Within r2SCAN meta-GGA, Tl2TeCl4I2 (I4/m) is found to have a mean atomic volume of 33.7 Å^3/atom.